With HSE06 hybrid DFT, we obtain for a free-standing 2D crystal of Ni3GaTe2 (remark: doubtful) a vacuum work function of 4.51 eV.
With PET-OMat-S (machine-learned potential), we obtain for Ti2GeN [R-3m] a K_0 of 148 GPa.
With r²SCAN+D4, we obtain for the BaGaAlTe4 (100) surface [P4/nbm] (8.4 Å slab) a VBM depth below vacuum of 5.74 eV.
Calculations on a substitutional P impurity at the Te site (P_Te) (next to 4 Cd) in MgCd5Te6 [P2] (substitution level 1/12) with GGA-PBEsol yield a calculated maximum bandgap in the neighbourhood of the Fermi energy of 0.941 eV and a calculated E_LUMO − E_HOMO of 0.000 eV.
With SevenNet-0 (machine-learned potential), we obtain for Mg4ScRh5 [P4/mmm] a K_0 of 122 GPa.
Calculations on a neutral Ba vacancy (next to 4 Pd and 8 Sn) in Ba2PdSn3 [Fmmm] (24-atom cell) with r2SCAN meta-GGA yield a density of states N(E) averaged over approximately E_F ± 0.4 eV of 0.543 states/eV per atom.
Calculations on the CePd2In (10-10) surface [P63/mmc] (4.0 Å slab) with GGA-PBEsol yield an E_surf of 1.56 J m⁻².
Calculations on a (110) film of Ti3TaNb (about 10 Å thick (on the ordered crystal's own axes)) with BEEF-vdW yield a density of states N(E) averaged over approximately E_F ± 0.2 eV of 1.636 states/eV per atom.
With HSE06 hybrid DFT, we obtain for a neutral O interstitial in Tl2BiAsTe4 [P2/m] (32-atom cell) a calculated maximum bandgap in the neighbourhood of the Fermi energy of 0.593 eV and a calculated E_LUMO − E_HOMO of 0.000 eV.
Calculations on a sheet of Re2SSe2Te [P-1] (1 layer) with vdW-DF3-opt2 yield an EA of 4.09 eV.
Calculations on the PdZrAs2 (100) surface [P4/nmm] (5.8 Å slab) with MGGAC (remark: doubtful) yield a density of states N(E) averaged over approximately E_F ± 0.2 eV of 0.549 states/eV per atom.
With r²SCAN+rVV10, we obtain for BeTlBr3 [C2/m] an enthalpy of formation of -1.28 eV atom⁻¹.